compound & space group & system & method & result & measured \\
\hline
Ag2Al & Immm, No. 71 & ISPIN = 1 & r²SCAN & density 8.21 g/cm^3; E_coh 3.15 eV atom⁻¹; electronic density of states at the Fermi level N(EF) 0.211 per eV per atom & Ag2Al (Mg type (hP2), P63/mmc): density = 8.12 g/cm³ \\
Co2B (dicobalt boride) & P6222, No. 180 & - & r²SCAN & density 8.29 g/cm^3; formation energy with respect to competing phases 9 meV/atom; E_coh 5.40 eV atom⁻¹; electronic density of states at the Fermi level N(EF) 0.71 per eV per atom & Co2B (I4/mcm): density = 8100 kg/m³ \\